W(110)-(2×1)-O (0.5 ML, threefold hollow sites), reaction [C6H6N]* + MoO2Cl2 → Cl* + [C6H6N]MoO2Cl at a full inhibitor layer of aniline (bound by aniline → C6H6N* + ½ H2; 3.5 per nm²), 1.70 nm² cell
functional: rev-vdW-DF2//r2SCAN+rVV10
remark: not checked against measurements; an unconfirmed saddle
energy of the transition state with respect to the separated reactants: 1.33 eV
transition-state energy relative to the adsorbed state: 1.66 eV

amorphous HfO2 with 6.7 OH per 100 Å² of surface, reaction [C2H5O]* + Hf(NEtMe)4 → NEtMe* + [C2H5O]Hf(NEtMe)3 (Hf(NEtMe)4 = tetrakis(ethylmethylamido)hafnium) at a full inhibitor layer of ethanol (bound by EtOH + OH* → C2H5O* + H2O; 5.9 per nm²), 1.19 nm² cell
functional: r2SCAN+rVV10
remark: not checked against measurements; from a constrained structure, not a true saddle; one patch of a glass that a learned potential made
energy of the transition state with respect to the separated reactants: 1.95 eV

bare TiN(100) surface, reaction Ru(tmm)(CO)3 → Ru(tmm)(CO)2* + CO* (Ru(tmm)(CO)3 = tricarbonyl(trimethylenemethane)ruthenium) at a full inhibitor layer of 1-hexyne (bound by BuCCH → C6H9* + ½ H2; 5.6 per nm²), less one molecule per cell,, 1.78 nm² cell
functional: r2SCAN+rVV10
remark: not checked against measurements; from a constrained structure, not a true saddle; the top may be a constrained point on the way into the layer
energy of the transition state with respect to the separated reactants: -0.03 eV
change in transition-state energy on inhibition, inhibited minus uninhibited, most favourable site on each surface: 0.74 eV